Within HSE, kesterite Cu2ZnSnSe4 is found to have a theoretical band gap of 0.87 eV. In experiments on it, the band gap is 1.04 eV.